{"compound": "LiZrSiAs", "space_group": "No. 129", "method": "DFT-r2SCAN", "density of states within about 0.2 eV of the Fermi energy [states/eV per atom]": 0.172}